DFT results

Within hybrid DFT (HSE06), FeTiO3 (space group R3c) (remark: the magnetic order is undecided) is found to have a magnetic moment of 0.0 Bohr magnetons per atom.
Within DFT (r2SCAN), the (001) facet of LaIn₂ (space group #74) is found to have an E_vac − EF of 2.8 eV.